{"formula": "indium arsenide (InAs)", "sg": "F-43m", "case": "compressive loading in the [100] direction, uniaxial stress state", "xc": "r2SCAN", "length of the most stretched In–As bond at 22% compressive strain [Å]": 2.642, "length of the most stretched In–As bond at 24% compressive strain [Å]": 2.646, "length of the most stretched In–As bond at 26% compressive strain [Å]": 2.651, "length of the most stretched In–As bond at 28% compressive strain [Å]": 2.655, "length of the most stretched In–As bond at 30% compressive strain [Å]": 2.661}